Simulation summary

Crystal	Symmetry	Case	Functional	Remark	Result	measured
AgHS	Aem2, No. 39	+0.75% isotropic strain within the (100) plane	r²SCAN+D3(BJ)	without LO-TO splitting	highest zone-center phonon 2430 cm⁻¹	-
SnS$_2$	I4/mcm, No. 140	-	SOGGA	-	calculated band gap 0.00 eV	SnS2 (P-3m1): band gap = 2.1 eV (n-type)
LiNa$_2$BN$_2$	I4/mmm, No. 139	-	DFT-PBEsol	without LO-TO splitting	highest zone-center phonon 1695 cm⁻¹	-
BaSn2Te3	P-3m1	-	PET-OMAD-S (machine-learned potential)	-	formation energy -0.73 eV per atom	-
SrNa$_6$F$_8$	R$\bar{3}$, No. 148	-	mTASK	-	calculated band gap 10.70 eV	-
Ca3SnTe4	I-42m	-	PET-OMAD-S (machine-learned potential)	without LO-TO splitting	highest zone-center phonon 187 cm⁻¹	-
Hf$_5$Pt$_3$	P$\bar{4}$m2, No. 115	-	DFT-HSE06	-	formation energy -0.78 eV per atom	-
KMgSb	P6$_3$/mmc, No. 194	-	WC	without LO-TO splitting	highest zone-center phonon 272 cm⁻¹	-
ZrNb4	R-3m	-	DFT-HSE06	-	volume 18.8 Å³ per atom	-
SrAl$_2$S$_4$	I422, No. 97	lattice fixed to that of BaAl$_2$S$_4$	GW (G₀W₀@HSE06)	-	calculated smallest direct gap 5.490 eV	-
La3AuAl3Si2	P-62m	-	DFT-r2SCAN	-	formation energy -0.67 eV per atom	-
MgZnGa	F$\bar{4}$3m, No. 216	-	r²SCAN+rVV10	-	density of states within about 0.2 eV of the Fermi level 0.313 states/eV per atom; mean Fermi velocity 10.75 10⁵ m/s	-
MgHfN$_2$	I4$_1$/amd, No. 141	-	M11-L	-	calculated smallest direct gap 1.329 eV	-
Li$_2$SnGeSe$_2$S$_2$	Fmm2, No. 42	-	DSH	-	calculated band gap 2.45 eV	-
CsRbAl$_2$S$_4$	C2, No. 5	-	N12-SX	-	calculated smallest direct gap 4.545 eV	-
Ca3La2	R-3m	-	DFT-r2SCAN	-	density of states within about 0.2 eV of the Fermi level 1.224 states/eV per atom	-